First-principles data

(0001) trigonal Ca2Ni4Al9Si5 surface (P-3m1), no spin by r²SCAN -> E_surf 1.1 J/m^2
orthorhombic strontium niobium oxynitride (SrNbO2N) (Ima2), (310) face by band alignment in G0W0 (on r2SCAN's bands) -> ionisation energy of the most stable surface (G₀W₀) 6.10 eV, electron affinity χ at the G_0W_0 level 3.31 eV
NaMg2Hf2C (P-3m1) by r²SCAN -> heat of formation -0.3 eV atom⁻¹
(001) tetragonal CsRh2S2 surface (I4/mmm) by PBE -> E_surf 0.2 J/m^2